## Sn3SeTe2 (I4/mmm, tetragonal), ε = +1.5% along [001], all other strain components zero
r²SCAN results
mean distance to the nearest neighbour: 3.086 Å
shortest distance from Sn to its first shell of neighbours: 3.036 Å
longest distance from Sn to its first shell of neighbours: 3.284 Å

## chalcopyrite magnesium silicon nitride, (001)-plane biaxial strain: +2.4%, cell clamped out of plane
GGA-PBEsol results
mean distance to the nearest neighbour: 1.867 Å
shortest distance from Si to its first shell of neighbours: 1.774 Å
longest distance from Si to its first shell of neighbours: 1.774 Å

## Al3PAs2 (I-4m2, tetragonal), at the lattice parameters of Ga3PAs2
r²SCAN results
mean distance to the nearest neighbour: 2.413 Å
mean distance from the Al site to its 4 nearest neighbours: 2.422 Å

## Sc3As4 (I-43d, cubic), at the lattice parameters of U3As4
GGA-PBEsol results
mean distance to the nearest neighbour: 2.858 Å
mean distance from the Sc site to its 8 nearest neighbours: 2.896 Å

## Ca2CdO3 (Immm, orthorhombic), at the lattice parameters of Ca2MgO3
r²SCAN results
mean distance to the nearest neighbour: 2.295 Å
mean distance from the Cd site to its 6 nearest neighbours: 2.320 Å

## RhLi7 (Fm-3m, cubic), +1.12% shear deformation between [001] and [110]
r²SCAN results
mean distance to the nearest neighbour: 2.791 Å
shortest distance from Li to its first shell of neighbours: 2.791 Å
longest distance from Li to its first shell of neighbours: 2.813 Å

## V3Al2C2N3 (R3m), on the lattice of V3Cr2C2N3
r²SCAN results
mean distance to the nearest neighbour: 2.057 Å
mean distance from the Al site to its 6 nearest neighbours: 2.074 Å

## perovskite SrBiO3, +0.75% shear deformation between [100] and [010]
HSE results
mean distance to the nearest neighbour: 2.211 Å
shortest distance from Bi to its first shell of neighbours: 2.103 Å
longest distance from Bi to its first shell of neighbours: 2.339 Å

## Si2Te3 (P-31m), +2.25% shear strain between [1-100] and [11-20]
r2SCAN+rVV10 results
mean distance to the nearest neighbour: 2.532 Å
shortest distance from Si to its first shell of neighbours: 2.286 Å
longest distance from Si to its first shell of neighbours: 2.866 Å

## Sc3GaSe3S3 (R3, rhombohedral), at the lattice parameters of Sc3InSe3S3
HSE results
mean distance to the nearest neighbour: 2.596 Å
mean distance from the Ga site to its 6 nearest neighbours: 2.610 Å

## TiZr3SSe7 (P3m1, trigonal), (0001)-plane biaxial strain: +3.6%, cell clamped out of plane
HSE06+D3 results
mean distance to the nearest neighbour: 2.659 Å
shortest distance from Ti to its first shell of neighbours: 2.614 Å
longest distance from Ti to its first shell of neighbours: 2.615 Å

## MgTi2O4 (Cmcm), +3% biaxial strain in the (001) plane, other dimensions held
r²SCAN results
mean distance to the nearest neighbour: 2.054 Å
shortest distance from Mg to its first shell of neighbours: 2.100 Å
longest distance from Mg to its first shell of neighbours: 2.269 Å

## Pt5Au (Cmmm), on the lattice of Pt5Ni
r²SCAN results
mean distance to the nearest neighbour: 2.731 Å
mean distance from the Au site to its 12 nearest neighbours: 2.754 Å

## RbIBr2 (rubidium dibromoiodide) (R-3m, rhombohedral), at the lattice parameters of KIBr2
HSE results
mean distance to the nearest neighbour: 2.859 Å
mean distance from the Rb site to its 6 nearest neighbours: 3.377 Å

## Na2CO3 (P63/mmc), -1.5% biaxial strain in the (0001) plane, other dimensions held
HSE results
mean distance to the nearest neighbour: 1.666 Å
shortest distance from Na to its first shell of neighbours: 2.307 Å
longest distance from Na to its first shell of neighbours: 2.578 Å

## TiVSn2S8 (P2/m, monoclinic), (001)-plane biaxial strain: +2%, cell clamped out of plane
r2SCAN+D3(BJ) results
mean distance to the nearest neighbour: 2.451 Å
shortest distance from S to its first shell of neighbours: 2.412 Å
longest distance from S to its first shell of neighbours: 2.577 Å

## Sr2CdH6 (P-3m1, trigonal), at the lattice parameters of Sr2MgH6
GGA-PBEsol results
mean distance to the nearest neighbour: 2.099 Å
mean distance from the Cd site to its 6 nearest neighbours: 1.986 Å

## PdPt5 (C2/m, monoclinic), at the lattice parameters of CoPt5
GGA-PBEsol results
mean distance to the nearest neighbour: 2.721 Å
mean distance from the Pd site to its 12 nearest neighbours: 2.728 Å

## Ga4P3As (I-42m, tetragonal), at the lattice parameters of Ga4P3Sb
HSE results
mean distance to the nearest neighbour: 2.421 Å
mean distance from the As site to its 4 nearest neighbours: 2.484 Å

## Ge2N2O (Cmc2_1, orthorhombic), +2.25% shear deformation between [100] and [010]
HSE results
mean distance to the nearest neighbour: 1.778 Å
shortest distance from N to its first shell of neighbours: 1.817 Å
longest distance from N to its first shell of neighbours: 1.831 Å

## B20 manganese monogermanide, (111)-plane biaxial strain: +2%, cell clamped out of plane
GGA-PBEsol results
mean distance to the nearest neighbour: 2.410 Å
shortest distance from Ge to its first shell of neighbours: 2.387 Å
longest distance from Ge to its first shell of neighbours: 2.959 Å

## HfNi2Al5 (I4/mmm), -4.5% biaxial strain in the (001) plane, other dimensions held
r²SCAN results
mean distance to the nearest neighbour: 2.445 Å
shortest distance from Ni to its first shell of neighbours: 2.364 Å
longest distance from Ni to its first shell of neighbours: 2.694 Å

## Al2TiO5 (aluminum titanate) (Pnnm, orthorhombic), (010)-plane biaxial strain: +3%, cell clamped out of plane
HSE results
mean distance to the nearest neighbour: 1.847 Å
shortest distance from Ti to its first shell of neighbours: 1.783 Å
longest distance from Ti to its first shell of neighbours: 1.837 Å

## Y2MnNi4As3 (P-4m2, tetragonal), at the lattice parameters of Y2MnNi4P3
GGA-PBEsol results
mean distance to the nearest neighbour: 2.385 Å
mean distance from the As site to its first shell of neighbours: 2.284 Å